At the DFT (r2SCAN) level, interstitial H (charge +1) in a-In–Ga–Zn–O with cation ratio In:Ga:Zn = 2:1:1 (remark: not checked against measurements; a learned potential made the glass; with the core hole its sign may differ; some sites aren't minima in HSE06; some sites include a lasting rearrangement of the glass) shows a site-to-site 1σ variation in the initial-state O 1s CLS for 33 sites, each an average over O within 4 Å of the defect other than hydroxyl O, relative to the same atoms without the defect of 0.08 eV.

At the DFT (r2SCAN) level, interstitial H (charge -1) in a-In–Ga–Zn–O with cation ratio In:Ga:Zn = 3:1:1 (remark: not checked against measurements; a learned potential made the glass; with the core hole its sign may differ; some sites aren't minima in HSE06; some sites include a lasting rearrangement of the glass; most sites probably have a lower form) shows a 1σ spread over 32 sites of the initial-state O 1s core-level shift, site-averaged over O atoms within 4 Å of the defect, relative to those atoms without the defect of 0.07 eV.